Simulation summary

compound  space group  functional  largest shear thickness coupling k2 [%]  largest clamped film e31f [C/m²]  largest harvesting figure [GPa]
wurtzite CdTe  P6₃mc  r²SCAN+rVV10 and r²SCAN  0.6  0.14  0.2
zinc nickel chromium sulfide ZnNiCr₄S₈  F-43m  r²SCAN and HSE06  1.0  0.22  0.5
Ba4Ga6O12S  I-43m  r2SCAN meta-GGA  3.0  0.35  1.3
strontium magnesium tin nitride SrMg₃SnN₄  Cm  r2SCAN meta-GGA  8.6  1.10  7.6
melilite-type Y₂Be₂SiO₇  -  r2SCAN meta-GGA  2.8  0.57  3.2
trigonal Te  P3121  r²SCAN+rVV10 and r²SCAN  24.2  1.33  4.8
yttrium aluminum oxide Y₃AlO₆  Cmc2₁  r2SCAN meta-GGA  1.5  0.46  1.8
BaLa₂Ge₂S₈  Cc  r²SCAN+rVV10 and r²SCAN  3.7  0.32  0.94
Ba₄As₂O  I4mm  r²SCAN+rVV10 and r²SCAN  4.4  0.60  1.9
HfTa(PO4)3  R3c  r2SCAN meta-GGA  0.1  0.10  0.13
KSr₄(BO₃)₃  Ama2  r2SCAN meta-GGA  0.6  0.22  0.55
BaSrMgSbP  Cmc2₁  r²SCAN+rVV10 and r²SCAN  7.1  0.70  3.6
copper zirconium fluoride Cu₂ZrF₈  I222  r²SCAN and HSE06  0.2  0.09  0.12
BeZnSi₂P₄  I-4  r2SCAN meta-GGA  0.2  0.11  0.1
ordered ZnTe₀.₂₅Se₀.₇₅  R3m  r²SCAN+rVV10 and r²SCAN  0.0  0.01  0
thorium phosphide Th₃P₄  I-43d  r2SCAN meta-GGA  1.3  0.56  1.0
rubidium tin oxide Rb₂SnO₂  P2₁2₁2₁  r2SCAN meta-GGA  0.7  0.10  0.12
rubidium copper vanadium sulfide RbCu₂VS₄  Ama2  r2SCAN meta-GGA  4.6  0.29  1.1
spinel AgIn₅S₈  -  r2SCAN meta-GGA  0.5  0.15  0.19
Ni2(O3)(SO4)  Pmn21  r²SCAN+U and HSE06  27.4  1.00  12.0
ordered Mg₀.₁₂₅Cd₀.₈₇₅Te  F-43m  r²SCAN+rVV10 and r²SCAN  0.6  0.11  0.1
Al₅Sb₃Se₃  Pmm2  r²SCAN+rVV10 and r²SCAN  1.3  0.14  0.26
aluminogermanate sodalite Na₄Al₃Ge₃O₁₂Br  -  r2SCAN meta-GGA  3.5  0.23  1.2
Ag2ZnSiS4  Pmn21  r2SCAN meta-GGA  4.5  0.41  2.4